DFT results

crystal & symmetry & system & method & remark & result \\
\hline
Ge3Se2S & No. 12 & free holes & r²SCAN+SOC & The undoped crystal's own electrons and holes change the coefficient by 10 μV/K or more up to 10¹⁸ per cm³ at 300 K, up to 10¹⁹ at 600 K and up to 10¹⁹ at 900 K, and the second set's often at heavier doping and lower temperature too. Those values hang on the gap, and on giving electrons and holes the same relaxation time. r2SCAN can close a real gap. HSE06 gives these bands a gap of 0.15 eV & Seebeck coefficient at 900 K and a carrier concentration of 1e+18 cm⁻³ 48 μV K⁻¹; Seebeck coefficient at 900 K and a carrier concentration of 1e+19 cm⁻³ 87 μV K⁻¹; Seebeck coefficient at 900 K and a carrier concentration of 1e+20 cm⁻³ 129 μV K⁻¹ \\
AgGaSiO4 & No. 82 & free holes & HSE06+SOC & - & Seebeck coefficient at 900 K and a carrier concentration of 1e+18 cm⁻³ 848 μV K⁻¹; Seebeck coefficient at 900 K and a carrier concentration of 1e+19 cm⁻³ 649 μV K⁻¹; Seebeck coefficient at 900 K and a carrier concentration of 1e+20 cm⁻³ 451 μV K⁻¹; Seebeck coefficient at 900 K and a carrier concentration of 1e+21 cm⁻³ 250 μV K⁻¹ \\
stannite Cu2ZnGeS4 & I-42m & electrons & HSE06+SOC & - & Seebeck coefficient at 900 K and a carrier concentration of 1e+18 cm⁻³ -522 μV K⁻¹; Seebeck coefficient at 900 K and a carrier concentration of 1e+19 cm⁻³ -333 μV K⁻¹; Seebeck coefficient at 900 K and a carrier concentration of 1e+20 cm⁻³ -184 μV K⁻¹; Seebeck coefficient at 900 K and a carrier concentration of 1e+21 cm⁻³ -80 μV K⁻¹ \\
MgHfWO6 & No. 102 & free holes & HSE06+SOC & - & Seebeck coefficient at 900 K and a carrier concentration of 1e+18 cm⁻³ 722 μV K⁻¹; Seebeck coefficient at 900 K and a carrier concentration of 1e+19 cm⁻³ 523 μV K⁻¹; Seebeck coefficient at 900 K and a carrier concentration of 1e+20 cm⁻³ 327 μV K⁻¹; Seebeck coefficient at 900 K and a carrier concentration of 1e+21 cm⁻³ 145 μV K⁻¹ \\
calcium gallogermanate (Ca3Ga2Ge4O14) & No. 5 & free holes & HSE06+SOC & The holes are so heavy that they may hop rather than move in bands, which the calculation assumes & Seebeck coefficient at 900 K and a carrier concentration of 1e+18 cm⁻³ 802 μV K⁻¹; Seebeck coefficient at 900 K and a carrier concentration of 1e+19 cm⁻³ 604 μV K⁻¹; Seebeck coefficient at 900 K and a carrier concentration of 1e+20 cm⁻³ 405 μV K⁻¹; Seebeck coefficient at 900 K and a carrier concentration of 1e+21 cm⁻³ 205 μV K⁻¹ \\
low-temperature lithium arsenate & - & free holes & HSE06+SOC & - & Seebeck coefficient at 900 K and a carrier concentration of 1e+18 cm⁻³ 894 μV K⁻¹; Seebeck coefficient at 900 K and a carrier concentration of 1e+19 cm⁻³ 696 μV K⁻¹; Seebeck coefficient at 900 K and a carrier concentration of 1e+20 cm⁻³ 498 μV K⁻¹; Seebeck coefficient at 900 K and a carrier concentration of 1e+21 cm⁻³ 302 μV K⁻¹ \\
AgZn2GaSe4 & No. 121 & free holes & r²SCAN+SOC & - & Seebeck coefficient at 900 K and a carrier concentration of 1e+18 cm⁻³ 713 μV K⁻¹; Seebeck coefficient at 900 K and a carrier concentration of 1e+19 cm⁻³ 519 μV K⁻¹; Seebeck coefficient at 900 K and a carrier concentration of 1e+20 cm⁻³ 326 μV K⁻¹; Seebeck coefficient at 900 K and a carrier concentration of 1e+21 cm⁻³ 158 μV K⁻¹ \\
BaAgAuSiTe4 & No. 5 & negative charge carriers (e⁻) & HSE06+SOC & - & Seebeck coefficient at 900 K and a carrier concentration of 1e+18 cm⁻³ -29 μV K⁻¹; Seebeck coefficient at 900 K and a carrier concentration of 1e+19 cm⁻³ -278 μV K⁻¹; Seebeck coefficient at 900 K and a carrier concentration of 1e+20 cm⁻³ -160 μV K⁻¹ \\
CuScHfSe4 & No. 74 & free holes & HSE06+SOC & - & Seebeck coefficient at 900 K and a carrier concentration of 1e+18 cm⁻³ 60 μV K⁻¹; Seebeck coefficient at 900 K and a carrier concentration of 1e+19 cm⁻³ 350 μV K⁻¹; Seebeck coefficient at 900 K and a carrier concentration of 1e+20 cm⁻³ 217 μV K⁻¹; Seebeck coefficient at 900 K and a carrier concentration of 1e+21 cm⁻³ 90 μV K⁻¹ \\
BiNb3O9 & No. 11 & free holes & r²SCAN+SOC & - & Seebeck coefficient at 900 K and a carrier concentration of 1e+18 cm⁻³ 762 μV K⁻¹; Seebeck coefficient at 900 K and a carrier concentration of 1e+19 cm⁻³ 564 μV K⁻¹; Seebeck coefficient at 900 K and a carrier concentration of 1e+20 cm⁻³ 365 μV K⁻¹; Seebeck coefficient at 900 K and a carrier concentration of 1e+21 cm⁻³ 168 μV K⁻¹ \\
ordered Mg0.2Cd0.8O & No. 87 & negative charge carriers (e⁻) & r²SCAN+SOC & The undoped crystal's own electrons and holes change the coefficient by 10 μV/K or more up to 10¹⁸ per cm³ at 600 K and up to 10¹⁹ at 900 K, and the second set's often at heavier doping and lower temperature too. Those values hang on the gap, and on giving electrons and holes the same relaxation time. r2SCAN usually makes a gap too narrow. HSE06 gives these bands a gap of 1.33 eV & Seebeck coefficient at 900 K and a carrier concentration of 1e+18 cm⁻³ -194 μV K⁻¹; Seebeck coefficient at 900 K and a carrier concentration of 1e+19 cm⁻³ -203 μV K⁻¹; Seebeck coefficient at 900 K and a carrier concentration of 1e+20 cm⁻³ -84 μV K⁻¹ \\
BaAg2SiTe2Se2 & No. 5 & negative charge carriers (e⁻) & r²SCAN+SOC & The undoped crystal's own electrons and holes change the coefficient by 10 μV/K or more up to 10¹⁸ per cm³ at 600 K and up to 10¹⁹ at 900 K, and the second set's often at heavier doping and lower temperature too. Those values hang on the gap, and on giving electrons and holes the same relaxation time. r2SCAN usually makes a gap too narrow. HSE06 gives these bands a gap of 0.93 eV & Seebeck coefficient at 900 K and a carrier concentration of 1e+18 cm⁻³ -116 μV K⁻¹; Seebeck coefficient at 900 K and a carrier concentration of 1e+19 cm⁻³ -326 μV K⁻¹; Seebeck coefficient at 900 K and a carrier concentration of 1e+20 cm⁻³ -170 μV K⁻¹; Seebeck coefficient at 900 K and a carrier concentration of 1e+21 cm⁻³ -84 μV K⁻¹ \\